Computed values

crystal	system	theory	remark	result
H-terminated Si(110) except at the reaction site	reaction SiHCl3(g) → SiHCl2* + Cl* (dissociative adsorption) at two bonded surface atoms (bare Si and bare Si), 1.25 nm² surface cell	transition-state theory on r2SCAN+rVV10	this method missed its lab check on barriers	common logarithm of the barrier-crossing frequency per free site, in s⁻¹, from the gas at 1 Torr and 400 °C 1.7; common logarithm of the barrier-crossing frequency per free site, in s⁻¹, from the gas at 1 Torr and 600 °C 1.6; common logarithm of the barrier-crossing frequency per free site, in s⁻¹, from the gas at 1 Torr and 800 °C 1.6; common logarithm of the barrier-crossing frequency per free site, in s⁻¹, from the gas at 1 Torr and 1000 °C 1.6; log10 of the surface reaction rate constant in s⁻¹, starting from the adsorbed state, at 400 °C 10.3; log10 of the surface reaction rate constant in s⁻¹, starting from the adsorbed state, at 600 °C 10.7
α-cristobalite SiO2(101) with 4.9 single silanols per nm²	reaction O-Hf(C5H5)(NMe2)2* + H2O → O-Hf(NMe2)2(OH)* + CpH (co-reactant's ligand exchange; following O-H* + HfCp(NMe2)3 → O-Hf(C5H5)(NMe2)2* + HNMe2; the grafted Hf is bonded to one O of the surface), 1.63 nm² cell	transition-state theory on RPBE//r2SCAN+rVV10	r2SCAN+rVV10 missed its lab check on barriers; a higher saddle may lie on the way	common logarithm of the barrier-crossing frequency per free site, in s⁻¹, from the gas at 1 Torr and 100 °C -6.5; common logarithm of the barrier-crossing frequency per free site, in s⁻¹, from the gas at 1 Torr and 200 °C -4.6; common logarithm of the barrier-crossing frequency per free site, in s⁻¹, from the gas at 1 Torr and 300 °C -3.4; common logarithm of the barrier-crossing frequency per free site, in s⁻¹, from the gas at 1 Torr and 400 °C -2.5; log10 of the surface reaction rate constant in s⁻¹, starting from the adsorbed state, at 100 °C 0.7; log10 of the surface reaction rate constant in s⁻¹, starting from the adsorbed state, at 200 °C 3.4